Computed values

We ran DFT-r2SCAN on La$_{4}$N$_{4}$Sc in No. 87 and found that its calculated E$_{gap}$ is 0.0 eV.

When La$_{5}$O$_{7}$S$_{6}$V$_{3}$ in No. 59 is calculated with r²SCAN+rVV10, the formation energy from the elements is -2.8 eV/atom.

When ScGaO3 in Pm-3m is calculated with DFT-r2SCAN, the modulus of rigidity is 104 GPa and the elastic modulus is 268 GPa.

We ran DFT-r2SCAN on a GeMn$_{2}$Ni$_{5}$(201) slab in No. 55 and found that its surface energy is 1.8 J/m².